First-principles data

clean α-Al$_{2}$O$_{3}$(0001) surface, ordered monolayer of the amine C10H6F17N (R-NH2 → RNH2*, R = 1H,1H,2H,2H-perfluorodecyl), surface density 2.04 molecules per nm², 2 in each cell by rev-vdW-DF2 (remark: this kind of calculation missed its lab check; such changes were mostly too negative) => coating-induced work function change Δφ from the vacuum level shift under flat-band conditions -0.86 eV
iron-doped ZrO$_{2}$, antipolar orthorhombic phase (Pbca), 12.5% of cation sites doped, 3.12% of oxygen sites vacant as compensation, fully relaxed Zr$_{28}$Fe$_{4}$O$_{62}$ supercell, one special quasi-random structure by GGA-PBEsol (remark: not checked against measurements) => min(a$_{pc}$, b$_{pc}$, c$_{pc}$) 5.011 angstrom, median of the three pseudocubic lattice parameters 5.060 angstrom, longest cell edge in the pseudocubic setting 5.212 angstrom
Cu adatom on bare RuO$_{2}$(110) by transition-state theory on RPBE with rev-vdW-DF2's prefactor (remark: the same calculation in r2SCAN+rVV10 missed its lab check on barriers; the slab's magnetism may be an artefact) => single-path hopping rate in the second most favorable direction at 25 °C 3.4 s⁻¹, single-path hopping rate in the second most favorable direction at 100 °C 960 s⁻¹, single-path hopping rate in the second most favorable direction at 250 °C 600000 s⁻¹, single-path hopping rate in the second most favorable direction at 400 °C 2.1e+07 s⁻¹
Si$_{0.5}$Ge$_{0.5}$(100)-(2×1) slab whose dimer atoms each carry one H, Mo atom (in Cl2HMoO; bonded to O, H and 2 Cl, and to Ge of the surface) of reacted MoO2Cl2 (split into Cl2HMoO (with H from the slab, on Ge) and O (on Si)), 0.82 nm⁻² coverage by r2SCAN ΔSCF on r2SCAN+rVV10 geometries (remark: its lab check passed, but had no case like this; one random arrangement of the alloy; its calibration, in a metal, may not carry over; other products may be lower; less sure, as electrons probably drifted into a level that the hole pulls down; less sure for a transition metal in a compound) => BE(Mo 3d5/2) relative to E$_{vac}$ of the surface prior to adsorption (single-line experimental calibration) 235.26 eV